Computed values

According to HSE06, LaCuGa2 [R-3m] has a formation energy of -0.56 eV/atom.